r2SCAN gives the 119Sn Mössbauer spectrum of hexagonal GaNi6Sn (P-6m2) an isomer shift against CaSnO3 or SnO2 (Sn) of 1.30 mm/s, a quadrupole splitting (Sn) of 0.09 mm/s, a field gradient Vzz (Sn) of -1.10 ×10²¹ V/m² and a field gradient's asymmetry (Sn) of 0.42.